First-principles data

crystal; symmetry; system; functional; remark; result
argutite (germanium oxide); -; F_O-N_O; HSE06 hybrid DFT; -; "total magnetization for charge state q = +1 1 μ_B; total magnetization for charge state q = 0 0 μ_B"
alpha-Al2O3; R-3c; Ca on Al's site next to Ga on Al's site; HSE06 hybrid DFT; some electrons of Ca_Al–Ga_Al(-3) may be the host's own; total magnetization for charge state q = -3 0 μ_B
ferroelectric orthorhombic hafnium dioxide; -; Al_Hf-La_Hf; HSE06 hybrid DFT; the host may rearrange around Al_Hf–La_Hf(0); total magnetization for charge state q = 0 0 μ_B
hafnium zirconate; Pc; Si_Hf-Ta_Hf, an ordered alloy; HSE06 hybrid DFT; -; "total magnetization for charge state q = +2 1 μ_B; total magnetization for charge state q = +1 0 μ_B; total magnetization for charge state q = -1 0 μ_B"
4H-SiC; P63mc; Ga on Si's site next to a vacancy of Si; HSE06 hybrid DFT; Ga_Si–v_Si can rearrange into a lower defect; total magnetization for charge state q = -2 3 μ_B
c-elemental silicon; -; Al_Si-Feᵢ; HSE06 hybrid DFT; -; "total magnetization for charge state q = +1 4 μ_B; total magnetization for charge state q = 0 3 μ_B"
CuAu-I ordered GaInAs₂; P4̄m2; S_As-Zn_Ga, an ordered alloy; HSE06 hybrid DFT; -; total magnetization for charge state q = 0 0 μ_B
A-type lanthanum(III) oxide; -; F_O-v_La; HSE06 hybrid DFT; "the host may rearrange around F_O–v_La(0); F_O–v_La can rearrange into a lower defect"; total magnetization for charge state q = 0 0 μ_B
α-quartz SiO2; P3221; B on Si's site next to interstitial H; HSE06 hybrid DFT; "B_Si–H_i(-2) is lower with its parts further apart; the host may rearrange around B_Si–H_i(-2)"; total magnetization for charge state q = -2 0 μ_B
alpha-germanium; -; S_Ge-v_Ge; HSE06 hybrid DFT; another spin is within 0.1 eV; total magnetization for charge state q = 0 0 μ_B
wurtzite gallium(III) nitride; -; As_N-Mn_Ga; HSE06 hybrid DFT; -; "total magnetization for charge state q = +2 2 μ_B; total magnetization for charge state q = +1 3 μ_B; total magnetization for charge state q = 0 4 μ_B; total magnetization for charge state q = -1 5 μ_B"
monoclinic zirconium oxide; -; point defect La_Zr; HSE06 hybrid DFT; the host may rearrange around La_Zr(+1); total magnetization for charge state q = +1 2 μ_B
zircon-type hafnium orthosilicate; -; Ti_Hf-v_Si; HSE06 hybrid DFT; Ti_Hf–v_Si can rearrange into a lower defect; "total magnetization for charge state q = -1 1 μ_B; total magnetization for charge state q = -3 1 μ_B"
cubic indium(III) phosphide; F4̄3m; Sn_In-v_In; HSE06 hybrid DFT; "Sn_In–v_In(0) can rearrange into a lower defect; Sn_In–v_In can rearrange into a lower defect; another spin is within 0.1 eV"; total magnetization for charge state q = 0 2 μ_B